SnGeTe₃ (space group P3̄1m) by r²SCAN+rVV10 => D(E_F) with spin-orbit interaction 0.43 per eV per atom
Ba3Au8Ga3 (space group C2/m) by r2SCAN => D(E_F) with spin-orbit interaction 0.48 per eV per atom
Pd₄PtIn (space group Cmmm) by r2SCAN => D(E_F) with spin-orbit interaction 0.88 per eV per atom
SrPd₃Sn₂ (space group P6/mmm) by r2SCAN => D(E_F) with spin-orbit interaction 0.49 per eV per atom
KLiTlBi (space group R3m) by r²SCAN+rVV10 => D(E_F) with spin-orbit interaction 0.06 per eV per atom
NiCu₆Au₁₂ (space group R3̄) by r2SCAN => D(E_F) with spin-orbit interaction 0.34 per eV per atom
Ti₆InSn (space group Amm2) by r2SCAN => D(E_F) with spin-orbit interaction 0.88 per eV per atom
CaHfNi₁₀ (space group Pmmm) by r2SCAN => D(E_F) with spin-orbit interaction 0.76 per eV per atom, cohesive energy with SOC 4.65 eV/atom
ScMgPd4Sn2 (space group R-3m) by r2SCAN => D(E_F) with spin-orbit interaction 0.42 per eV per atom
Rh₂MnPb (space group Fm3̄m) by r2SCAN => D(E_F) with spin-orbit interaction 0.34 per eV per atom
Mo₂MnSnN (space group P4/mmm) by r2SCAN => D(E_F) with spin-orbit interaction 0.57 per eV per atom
Y2RhTe (space group R3m) by r²SCAN+rVV10 => D(E_F) with spin-orbit interaction 0.61 per eV per atom
CrRhPt₂ (space group P4/mmm) by r2SCAN => D(E_F) with spin-orbit interaction 1.12 per eV per atom, cohesive energy with SOC 5.04 eV/atom
CaPt2GaSn (space group P4/nmm) by r2SCAN => D(E_F) with spin-orbit interaction 0.57 per eV per atom
Th₂Ni₂Te (space group C2/m) by r2SCAN => D(E_F) with spin-orbit interaction 0.30 per eV per atom
SrPtCu₄ (space group P6̄m2) by r2SCAN => D(E_F) with spin-orbit interaction 0.26 per eV per atom
AgAuSn₂ (space group P2₁/m) by r2SCAN => D(E_F) with spin-orbit interaction 0.39 per eV per atom
MgHfZnSn (space group Pmmm) by r2SCAN => D(E_F) with spin-orbit interaction 0.33 per eV per atom
Bi₂NiOsO₈ (space group P1̄) by r²SCAN+U => D(E_F) with spin-orbit interaction 0.02 per eV per atom
Nb₅Rh₄Pt (space group P4/mmm) by r2SCAN => D(E_F) with spin-orbit interaction 0.80 per eV per atom, cohesive energy with SOC 6.29 eV/atom
V₂Pt₉Ga (space group P4/mmm) by r2SCAN => D(E_F) with spin-orbit interaction 0.60 per eV per atom
In₁₂Sn₃Bi (space group P4/mmm) by r2SCAN => D(E_F) with spin-orbit interaction 0.46 per eV per atom
MgRh₂Te (space group P4/mmm) by r2SCAN => D(E_F) with spin-orbit interaction 0.66 per eV per atom
IrCu₇Zn₃ (space group Cm) by r2SCAN => D(E_F) with spin-orbit interaction 0.33 per eV per atom, cohesive energy with SOC 3.47 eV/atom
LuPtSn (space group P6̄2m) by r2SCAN => D(E_F) with spin-orbit interaction 0.28 per eV per atom
Pt₈Zn₂Sb (space group C2/m) by r2SCAN => D(E_F) with spin-orbit interaction 0.64 per eV per atom
Ca3Au3Zn2 (space group Cmcm) by r2SCAN => D(E_F) with spin-orbit interaction 0.45 per eV per atom
MgTaCoRu (space group F4̄3m) by r2SCAN => D(E_F) with spin-orbit interaction 0.17 per eV per atom, cohesive energy with SOC 5.23 eV/atom
MnPt7Si2 (space group I4/mmm) by r2SCAN => D(E_F) with spin-orbit interaction 0.40 per eV per atom, cohesive energy with SOC 5.50 eV/atom
Sc₃RhIr₂Sn₃ (space group P6̄2m) by r2SCAN => D(E_F) with spin-orbit interaction 0.48 per eV per atom
Y₅InTe₄ (space group I4/m) by r²SCAN+rVV10 => D(E_F) with spin-orbit interaction 0.37 per eV per atom
W3Mo (space group Cmmm) by r2SCAN => D(E_F) with spin-orbit interaction 0.38 per eV per atom